r2SCAN meta-GGA predicts that the Be_i defect in wurtzite GaN (P6_3mc, #186) (charge +2, atom: Ga with 4 N at 1.87 to 2.03 Å and 1 Be at 2.26 Å, 2.3 Å from the defect) has a ground-state Bader charge of Ga of 1.58 e and a Δq_Bader(Ga) relative to the pristine bulk of -0.03 e.

r²SCAN on r²SCAN+rVV10 geometries gives a surface Ga atom (bonded to 3 As, and to N of the adsorbate; 0.2 Å below the adsorbate-free surface's top heavy atom) beside the adsorbed product of the step N2H4 → NHNH2* + H* (N2H4 dissociates at a bond to H) on bare (110) face of GaAs (coverage 0.74 per nm²) (remark: the product may have lower forms) a Bader charge on Ga in the ground state of 0.96 e and a Bader atomic charge q(Ga) in the core-hole final state, hole charge counted of 0.96 e.

r²SCAN on r²SCAN+rVV10 geometries predicts that a Ga atom (in CH4GaO; bonded to O and C, and to 2 O of the surface) of the adsorbed product of the step O-GaMe2* + H2O → O-GaMe(OH)* + CH4 (earlier: GaMe3 binds at O-H and loses Me as CH4) on hydroxylated β-Ga2O3(010), with 5.8 terminal OH and 5.8 bridging OH per nm² (coverage 0.73 per nm²) (remark: the product may have lower forms) has a Bader charge on Ga in the ground state of 1.69 e, a Bader atomic charge q(Ga) in the core-hole final state, hole charge counted of 2.05 e and a change in adsorbate Bader electron population from the ground state to the core-hole state (overestimates electron transfer) of 0.34.